A two-dimensional crystal of SSeZr (#10) (2 monolayers) was studied in vdW-DF, where its hole eff. mass (directional harmonic avg.) equals 0.199 m_e. As5Sb3Se12 (#6) was studied in rev-vdW-DF2, where its hole eff. mass (directional harmonic avg.) equals 0.432 m_e and its mixing energy relative to Sb2Se3 and As2Se3 in the Pnma structure equals 12.33 meV per atom. Al2Se4Te (#87) was studied in DFT (LDA), where its hole eff. mass (directional harmonic avg.) equals 0.917 m_e. Ge2PdPt7Si4Sn2Zr8 (#8) was studied in DFT-r2SCAN, where its hole eff. mass (directional harmonic avg.) equals 0.436 m_e and its mixing energy relative to Zr4Pt4SnGeSi2 and Zr4Pd4SnGeSi2 in the Pm structure equals 1.914 meV per atom. Cs2I3Rb (#71) was studied in DFT-PBEsol, where its hole eff. mass (directional harmonic avg.) equals 1.126 m_e, its G_VRH equals 4.70 GPa, its VRH Young's modulus equals 12.25 GPa, its Poisson's ratio (Hill) equals 0.303 and its longitudinal wave velocity of the polycrystalline aggregate equals 2.093 km s⁻¹. AlAuTi (#216) was studied in WC (remark: doubtful), where its hole eff. mass (directional harmonic avg.) equals 1.816 m_e. A sheet of HfSn2S4Se2 (C2/m) (1 layer) was studied in r2SCAN+D3(BJ), where its hole eff. mass (directional harmonic avg.) equals 0.250 m_e. Hg2MgTe5Zn2 (#160) was studied in DFT-r2SCAN, where its hole eff. mass (directional harmonic avg.) equals 0.154 m_e. GeHfO6Zn2 (#146) was studied in DFT-PBEsol (remark: doubtful), where its hole eff. mass (directional harmonic avg.) equals 1.327 m_e. Within r2SCAN+D3(BJ)-ATM, a sheet of USeO5 (P21/m) (1 layer) is found to have a hole eff. mass (directional harmonic avg.) of 2.467 m_e. Within r2SCAN+D3(BJ), S3Se4Te2Y6 (#1) is found to have a hole eff. mass (directional harmonic avg.) of 1.002 m_e and a mixing energy relative to Y2SSe2 and Y2STe2 in the R3m structure of 13.45 meV per atom. GeMg2O6Sn3 (#8) was studied in DFT-r2SCAN (remark: doubtful), where its hole eff. mass (directional harmonic avg.) equals 1.754 m_e. A two-dimensional crystal of MoSSe3W (#10) (1-layer-thick film) was studied in MS1, where its hole eff. mass (directional harmonic avg.) equals 0.493 m_e. Within MS2, MgSe4Ta2 (#58) is found to have a hole eff. mass (directional harmonic avg.) of 0.669 m_e. PbSb2O6-type CaSb2O6 (P-31m) was studied in DFT-PBEsol, where its hole eff. mass (directional harmonic avg.) equals 3.231 m_e. Cs4Ca2Cl4I3Br (Amm2) was studied in AM05 (remark: doubtful), where its hole eff. mass (directional harmonic avg.) equals 1.520 m_e.